{"compound": "baddeleyite-type TiO2", "space_group": "P21/c", "method": "r²SCAN", "static dielectric constant": 26.4, "experiment": "TiO2 (rutile, P42/mnm): static permittivity 100 (298 K)"}
{"compound": "Zn₃CdSe₄", "space_group": "P4̄m2, #115", "system": "biaxially strained by +1.5% in the (110) plane, cell otherwise fixed", "method": "HSE06", "remark": "without LO-TO splitting", "ω_max(Γ) [1/cm]": 224}
{"compound": "Pt₂YBa", "space_group": "P4/mmm, #123", "method": "PET-MAD-S 1.6 (machine-learned potential)", "remark": "without LO-TO splitting", "ω_max(Γ) [1/cm]": 173}
{"compound": "Fe3Al", "space_group": "Fm-3m", "system": "+2% biaxial strain in the (001) plane", "method": "HSE12s", "remark": "doubtful: the cells may be in different spin or electronic states, so their differences needn't come from the stated change", "electronic density of states near the Fermi level (within about 0.2 eV) [states/eV per atom]": 0.435, "spin polarisation in the vicinity of the Fermi level [%]": -50.01, "largest on-site spin moment [μ_B]": 3.304, "elastic strain energy [meV/atom]": -43.88, "half-trace of the in-plane stress tensor (compression negative) [GPa]": -8.558, "experiment": "unstrained Fe3Al (D03, Fm-3m): ordered moment 1.46 μB (for Fe, 298 K, A site, neutron diffraction)"}